Computed values

Crystal	Space group	Case	Theory	Remark	Result
Hg₂Mg₃S₄Se	R3m	-	GGA-PBEsol	-	ΔHf -0.89 eV/atom
Ga₂TeSe	P3m1	under uniaxial strain of -0.8% in the [112̄0] direction	PBE+D3(BJ)	doubtful: the gap is so narrow that the bands may be inverted	CBM effective mass 0.07 m_e
InAlO₃	R3c	+1% equibiaxial strain in (0001)	GGA-PBEsol	-	computed electronic band gap 2.30 eV
BaFe₂TiO₆	P4/mmm	-	PET-OMat-S (machine-learned potential)	-	lowest ω_opt(Γ) (< 0 if imaginary) -328.8 cm^-1
Cr₄ZrMo₃N₈	Cm	-	PET-OMat-S (machine-learned potential)	-	G_VRH 176.3 GPa; E_Hill 435.6 GPa; νH 0.235; vL (polycrystal) 8.163 km/s; polycrystalline shear wave velocity 4.804 km/s; Debye temperature derived from elastic moduli 748.5 K
MgZnO2	P3m1	-	rigid-ion Morse (force field)	-	G_VRH 34.36 GPa; E_Hill 94.92 GPa; relative energy E_rel (reference: Pmn21 structure) -20.84 meV atom⁻¹
Mo₃TlN	Pm3̄m	-	GGA-PBE	-	νH 0.279; vL (polycrystal) 5.837 km/s; polycrystalline shear wave velocity 3.231 km/s; Debye temperature derived from elastic moduli 436.4 K
Y2CdP2Br2	R3m	+1.5% biaxial strain in the (0001) plane, other dimensions held	HSE	-	computed minimum direct energy gap 1.278 eV